## GaN (gallium nitride), Cr atom occupying a Ga lattice site (Cr(Ga)), charge -1, spin 2, about C3v symmetry, nucleus: Ga with 4 N at 1.92 to 1.97 Å, 3.17 Å from the atom with the most spin, mean of 3 alike
PBEsol on HSE06 geometries results
⁶⁹Ga quadrupole coupling constant: -8.67 MHz
integrated spin magnetization in the atom's Voronoi volume: 0.014 electrons

## β-Ga2O3 [C2/m], Li on Ga's site, charge -1, spin 1/2, on the Ga site with 4 O at a mean 1.84 Å, about Cs symmetry, nucleus: Ga with 4 O at 1.78 to 1.88 Å, 3.48 Å from the atom with the most spin, mean of 2 alike
r2SCAN on HSE06 geometries results
remark: the sign means little, as η is near 1
⁶⁹Ga quadrupole coupling constant: 22.4 MHz